At the r2SCAN+SOC level, a Hf substitutional on Ti (Hf_Ti) in Ti2MoCo (Fm-3m, No. 225) (1/16 substitution) shows a substitution energy of 0.32 eV.
According to HSE06, an O substitutional on C (O_C) (next to 4 Si) in ordered Ge3.5Si3.5C (P1, No. 1) (1/4 substitution) has a substitution energy of -3.49 eV.
At the r2SCAN+rVV10 level, a Mn substitutional on Ga (Mn_Ga) (next to 4 N) in Ga3N2As (P6_3mc, No. 186) (1/24 substitution) shows a substitution energy of -0.66 eV.
At the rev-vdW-DF2 level, a Sb substitutional on Se (Sb_Se) (site 2 of 3) in ordered ReS0.5Se1.5 (P-1, No. 2) (1/18 substitution) (remark: doubtful: it includes the strain energy of another functional's geometry) shows a substitution energy of 1.68 eV.
At the PBEsol level, an Au substitutional on Pd (Au_Pd) (next to 4 Nb and 8 Pd) in ScNbPd6 (P4/mmm, No. 123) (1/24 substitution) shows a substitution energy of 0.82 eV.
According to LDA, an In substitutional on Al (In_Al) in TiCu3Al2 (P6_3/mmc, No. 194) (1/12 substitution) (remark: doubtful: it includes the strain energy of another functional's geometry) has a substitution energy of 0.86 eV.
According to r2SCAN+rVV10, a Ti substitutional on Lu (Ti_Lu) (site 2 of 3) in YLuO3 (Cm, No. 8) (1/6 substitution) (remark: doubtful: it includes the strain energy of another functional's geometry) has a substitution energy of 2.52 eV.
According to r2SCAN+SOC, a Cd substitutional on Ga (Cd_Ga) in Au3Ag3Ga (P6_3/m, No. 176) (1/4 substitution) (remark: doubtful: it includes the strain energy of another functional's geometry) has a substitution energy of -0.25 eV.
According to BLYP, an O substitutional on N (O_N) (next to 2 Al, 1 Ga and 1 In) in InGaAl3N5 (Cm, No. 8) (1/15 substitution) (remark: doubtful: it includes the strain energy of another functional's geometry) has a substitution energy of -1.52 eV.
At the LDA level, a Nb substitutional on Ag (Nb_Ag) in tetragonal AGS (1/8 substitution) (remark: doubtful: it includes the strain energy of another functional's geometry) shows a substitution energy of 1.83 eV.
At the PBEsol level, Sb substituting for Ge in Fe2Co5Ge (Pbam) (1 in 4) (remark: doubtful: it relaxed to a cell whose proportions differ from the given one's by over 8%) shows a substitution energy of 1.00 eV.
At the PBEsol level, a P substitutional on As (P_As) (next to 6 Ti) in TiNbCAs (P-6m2, No. 187) (1/8 substitution) shows a substitution energy of -0.41 eV.
According to r²SCAN, an As substitutional on S (As_S) (site 1 of 4) in W3SnS4Se4 (Pm, No. 6) (1/8 substitution) (remark: doubtful: it includes the strain energy of another functional's geometry) has a substitution energy of 1.84 eV.
At the PBEsol level, a Cd substitutional on vanadium (Cd_V) in MgVO3 (Cmcm, No. 63) (1/8 substitution) shows a substitution energy of 3.94 eV.
At the HSE06 level, a Zr substitutional on Co (Zr_Co) in cobalt distannide (I4/mcm, No. 140) (1/8 substitution) shows a substitution energy of -0.49 eV.
At the r²SCAN level, a S substitutional on O (S_O) in delafossite silver aluminium oxide (R-3m, No. 166) (1/26 substitution) shows a substitution energy of 3.95 eV.
At the MS-PBEl level, a Ge substitutional on N (Ge_N) in Zr2N2Se (P6_3/mmc, No. 194) (1/16 substitution) (remark: doubtful: it includes the strain energy of another functional's geometry) shows a substitution energy of 6.03 eV.
According to LDA, Zr substituting for Hg in Cu2HgSiS4 (Pmn21) (1 in 4) (remark: doubtful: it includes the strain energy of another functional's geometry) has a substitution energy of -1.07 eV.
According to MACE-MPA-0 (machine-learned potential), a Sb substitutional on S (Sb_S) (next to 3 Mo) in TaMoSSe3 (P3m1, No. 156) (1/6 substitution) (remark: doubtful: it includes the strain energy of another functional's geometry) has a substitution energy of 1.81 eV.
At the r2SCAN+rVV10 level, a Cl substitutional on S (Cl_S) (site 1 of 3) in La3CrAlS7 (P6_3, No. 173) (1/14 substitution) shows a substitution energy of 0.47 eV.
According to r²SCAN, a Ge substitutional on P (Ge_P) (site 2 of 2) in GaAl5P3Sb3 (Pmm2, No. 25) (1/6 substitution) has a substitution energy of 1.87 eV.
According to HSE06, Cu substituting for Ag (next to 12 Ag) in NiAg7 (Fm-3m) (1 in 28) (remark: doubtful: it includes the strain energy of another functional's geometry) has a substitution energy of 0.16 eV.
At the r²SCAN level, a W substitutional on Mo (W_Mo) in MoCu2Al6 (P-3m1, No. 164) (1/4 substitution) shows a substitution energy of 0.68 eV.
At the PBEsol level, a P substitutional on Te (P_Te) (next to 2 Cd and 2 Zn) in Cd3ZnS2Te2 (Pmm2, No. 25) (1/8 substitution) shows a substitution energy of 1.10 eV.
At the PBEsol level, a Ce substitutional on La (Ce_La) in La2Ni2GeAs (P-6m2, No. 187) (1/8 substitution) shows a substitution energy of 0.16 eV.
At the PBEsol level, a W substitutional on Si (W_Si) in magnesium metasilicate ilmenite (1/8 substitution) shows a substitution energy of 5.11 eV.
According to r²SCAN, an Y substitutional on Zr (Y_Zr) in Zr2ZnGa3 (R-3m, No. 166) (1/8 substitution) has a substitution energy of 0.16 eV.
According to r2SCAN+rVV10, an In substitutional on Al (In_Al) in Ta3Al2C (P4_132, No. 213) (1/8 substitution) has a substitution energy of 0.98 eV.
According to HSE06+D3(BJ), a Te substitutional on Se (Te_Se) (site 4 of 7) in HfSn3SSe7 (P3m1, No. 156) (1/21 substitution) (remark: doubtful: it includes the strain energy of another functional's geometry) has a substitution energy of 0.64 eV.
At the PBEsol level, a Bi substitutional on Se (Bi_Se) (next to 1 Cu and 2 Sb) in BaCu2Sb2Se6 (P-1, No. 2) (1/18 substitution) shows a substitution energy of 1.06 eV.
According to HSE06, Ta substituting for Ga in Ga2S2Te (I41md) (1 in 16) has a substitution energy of 1.77 eV.
According to PBEsol, a Cd substitutional on In (Cd_In) in HgIn2PbCl4 (C2/m, No. 12) (1/6 substitution) has a substitution energy of 0.54 eV.